Computed values

HfIrSn (space group P-62m) (r2SCAN structure) was studied in HSE06 + Boltzmann transport with a constant mean free path (remark: the same calculation in r2SCAN missed its lab check; so anisotropic that a polycrystal's value can lie far from the mean; numerically unsure, as it hardly conducts in one direction), where its ordinary Hall effect (OHE) coefficient in a weak a-axis magnetic field at 295 K (negative for electrons) equals 21.2 ×10⁻¹⁰ m³/C, its weak-field ordinary Hall constant at 295 K for a c-axis field (positive if hole-like) equals 93.0 ×10⁻¹⁰ m³/C and its orientationally averaged weak-field ordinary Hall coefficient at 295 K equals 45.1 ×10⁻¹⁰ m³/C. The reaction Ru(tmm)(CO)3 → Ru(tmm)(CO)2* + CO* (Ru(tmm)(CO)3 = tricarbonyl(trimethylenemethane)ruthenium) at a full inhibitor layer of N,N-dimethylaniline (bound by PhNMe2 → C8H10N* + ½ H2; 2.2 per nm²) on bare TiN(100) (1.78 nm² cell, gas at 10 Pa) was studied in transition-state theory on rev-vdW-DF2//r2SCAN+rVV10 (remark: not checked against measurements; its electronic state is in doubt; with estimated vibrations), where its activation energy for reaction out of the adsorbed state from the Arrhenius equation at 250 °C equals 2.08 eV, its log10(k/s⁻¹) from the adsorbed state at 250 °C equals -8.8 and its log10 of the gross forward rate per site in s⁻¹ at 250 °C, not corrected for the reverse reaction equals -18.5. Substitutional boron on the hafnium site (B_Hf) in monoclinic hafnium(IV) oxide (charge +1, spin 1, about C1 symmetry, nucleus: O with 3 Hf at 2.21 to 2.28 Å and 2 O at 2.51 to 2.53 Å, with the most spin) was studied in HSE06 (remark: a lower, rearranged state exists), where its principal component of A(¹⁷O) with the smallest absolute value equals 37.6 MHz, its intermediate-magnitude principal value of the ¹⁷O hyperfine tensor equals 38.2 MHz, its ¹⁷O HFC principal value Aii (greatest in magnitude) equals -150 MHz and its core contribution to the ¹⁷O Fermi contact term equals 53.3 MHz. Within DD-r2SCAN, the silver interstitial (Ag_i) in 4H-carborundum (space group P6_3mc, no. 186) (most stable geometry for each charge state) (remark: not checked against measurements) is found to have a ΔV_rel (q = +1, EF = EV) of 18.6 Å³, a charge-state +1 relaxation volume, Fermi level pinned to the conduction band edge of 19.1 Å³, a gradient of formation energy against tensile biaxial strain, (001) plane, charge +1, p-type limit (EF at VBM) of -552 meV/% and a first derivative of the defect formation energy with respect to tensile strain, [100] uniaxial stress, q = +1, Fermi level pinned at the top of the valence band of -220 meV/%. a 4-atom Cu cluster on Ru(0001), with a full layer of H in fcc hollows (lowest total energy among the structures sampled, no cluster-surface reaction) was studied in RPBE (remark: the same calculation in r2SCAN+rVV10 missed its lab check; rests on an intact structure that is metastable against reacting with the surface), where its cluster binding energy per atom vs. separated adatoms on the surface (positive = bound) equals 0.44 eV, its binding energy of one atom to the rest of the adsorbed cluster, relative to an isolated adatom (positive if bound) equals 0.65 eV, its formation energy per atom with respect to bulk metal equals 0.71 eV, its binding energy per atom relative to free atoms (positive = bound) equals 2.33 eV and its binding energy relative to separate adsorbed clusters of 2 and 2 atoms (positive if bound) equals 1.18 eV. Si3H8* dissociation into SiH3SiH2* + SiH3* on the silicon-terminated (210) surface of TiSi (b < c < a setting) was studied in RPBE//rev-vdW-DF2 (remark: an adsorbate has partly split; it probably has a faster way to split), where its barrier height from the adsorbed reactant to the transition state equals 0.33 eV. Within r²SCAN, an In atom (bonded to 5 O; 2.72 Å from the defect) at interstitial H (charge -1; as a hydroxyl; nearest metals Zn at 2.1 Å, Zn at 2.3 Å, Ga at 2.3 Å, In at 2.7 Å and In at 3.0 Å) in amorphous indium gallium zinc oxide with an atomic ratio of In:Ga:Zn = 2:1:1 (remark: not checked against measurements; a learned potential made the glass; it may ionize in a larger cell; metals trap two of the electrons, and in HSE06 such forms are almost never as stable as charge +1; without the cell's charged background, about 0.2 eV higher per unit of positive charge; with the core hole its sign may differ) is found to have an In 1s binding energy shift in the initial-state approximation, relative to the In mean in the pristine film of -0.67 eV and an initial-state indium 1s core-electron binding energy minus that of the same atom without the defect of -0.02 eV. Within r2SCAN+rVV10, the etch step (*O)2Si(CH3)2 + HCl(g) → (*O)SiCl(CH3)2 + *OH (HCl breaking the Si-O back bond) on SiO2 (amorphous, Si-CH3 coverage 4.1 nm⁻²) (at the Si atom initially bonded to two O (1.64, 1.65 Å) and two C (1.84, 1.85 Å), 1.65 Å bond cleaved, 1.45 nm² surface cell) (remark: may include the release of crowding strain; one patch of a glass that a learned potential made; one site of one small amorphous model) is found to have an outward dipole moment of the cell with the products adsorbed, relative to the unreacted surface of -0.08 e Å. H2 adsorbed on a full inhibitor layer of 1,3-dimethylimidazol-2-ylidene (bound by IMe → C5H7N2* + ½ H2; 2.6 per nm²) on Mo(110) (clean surface) (1.54 nm² of surface per supercell) was studied in transition-state theory on rev-vdW-DF2//r2SCAN+rVV10 (remark: r2SCAN+rVV10 missed its lab check on layers' densities and losses), where its log10 k_des (k_des in s⁻¹) for desorption of the intact molecule at 150 °C equals 12.7, its log10 k_des (k_des in s⁻¹) for desorption of the intact molecule at 250 °C equals 12.8, its log10 k_des (k_des in s⁻¹) for desorption of the intact molecule at 350 °C equals 12.8 and its log10 k_des (k_des in s⁻¹) for desorption of the intact molecule at 450 °C equals 12.7. Within r2SCAN + a Boltzmann size-effect model, YNi4Si (space group Cmmm) ((010) top surface, current in that plane and perpendicular to [001], single crystal with fully diffuse surfaces, with the a axis shorter than b) (remark: not checked against measurements; its bulk resistivity comes from a calculation that missed its lab check) is found to have a thin-film resistivity at 295 K and 5 nm thickness of 37.6 micro-ohm cm, a thin-film resistivity at 295 K and 10 nm thickness of 28.7 micro-ohm cm and a thin-film resistivity at 295 K and 20 nm thickness of 23.9 micro-ohm cm. the gas-phase dissociative electron attachment e⁻ + SiEt(OMe)2 → SiEt(OMe) + OCH3⁻ was studied in B2GP-PLYP-D3(BJ)//ωB97X-D3(BJ) (remark: not checked against measurements), where its thermochemical threshold at 0 K equals 1.90 eV. Within r2SCAN ΔSCF on r2SCAN+rVV10 geometries, an Os atom (bonded to 4 O) of gaseous osmium tetroxide (OsO4) (single molecule in vacuum) (remark: its lab check passed, but lacked some of these elements; its calibration, in a metal, may not carry over; functionals disagree widely; less sure for a transition metal in a compound) is found to have a binding energy Eb of the osmium 4f7/2 level with respect to the vacuum level on a scale anchored to one measured peak of 65.15 eV.